First-principles data

crystal	system	functional	remark	polar displacement in the middle of the film as a fraction of the bulk value, along the bulk displacement direction [%]	magnitude of the in-plane cation off-centering relative to the anions at the slab center [Å]	polar shift of the cation sublattice against the anion sublattice at the slab center, toward the positive face [Å]
a free-standing (001) film of 6 cation layers cut from polar orthorhombic (Pca21) Hf0.5Zr0.5O2	polar axis c, Hf and Zr in alternate planes, 1×2 cell, with 2 × (OH⁻ added on the positive face and H⁺ added on the negative face) per 53 Å² cell	r2SCAN+rVV10	not checked against measurements	108	0.013	0.312
vacuum-separated ZrO2 (111) slab containing 5 cation planes and constructed from the non-centrosymmetric orthorhombic structure (space group Pca2_1)	c-axis polarization, 3 H2O added to each side of the slab, in-plane cell area 46 Å²	r2SCAN+rVV10	not checked against measurements	69	0.203	0.061
vacuum-separated HfO2 (101) slab containing 12 cation planes and constructed from the non-centrosymmetric orthorhombic structure (space group Pca2_1)	P ∥ c, 3 H2O(ads) per face and 1 H⁺ transferred (+ face → − face) per 36 Å² cell	r2SCAN+rVV10	not checked against measurements	104	0.202	0.222
substrate-free film of 10 cation layers cut parallel to (0001) from a wurtzite-type AlN crystal (P63mc)	cell: 2×2, cell area: 33 Å², adsorbates per cell: 3 × (F⁻ on positive face + H⁺ on negative face)	r2SCAN+rVV10	not checked against measurements	104	0.000	0.613